Computed values

Sr2Cu2Al [Immm] by optB86b-vdW (remark: doubtful: it includes the strain energy of another functional's geometry) => enthalpy of formation -0.18 eV/atom
Pb5SSeTe3 [R3m] by DFT (LDA) => enthalpy of formation -0.44 eV/atom
rhombohedral HgCd6SeTe6 [R3m] by PET-OMat-S+D3(BJ) (machine-learned potential) => enthalpy of formation -0.32 eV/atom
tetragonal ordered Mg0.2Zn0.8Se [I-4m2] by DFT-HSE06 (remark: doubtful: it includes the strain energy of another functional's geometry) => enthalpy of formation -0.97 eV/atom